DFT results

| Formula | Space group | Functional | Result |
|---|---|---|---|
| Ni6Ir | C2 | r2SCAN | density 11.55 g/cm3; energy above the lowest-energy combination of other phases 0 meV/atom; crystal binding energy relative to isolated atoms 5.01 eV atom⁻¹; density of states at the Fermi energy 0.93 per eV per atom |
| Y2Sc2ZrP3 | P21/c | r2SCAN | density 4.64 g/cm3; energy above the lowest-energy combination of other phases 73 meV/atom; density of states at the Fermi energy 0.55 per eV per atom |